Computed values

We ran hybrid DFT (HSE06) on rhombohedral Bi2Sb2Te3Se3 (#160) and found that its calculated minimum vertical gap between the valence and conduction bands is 0.54 eV.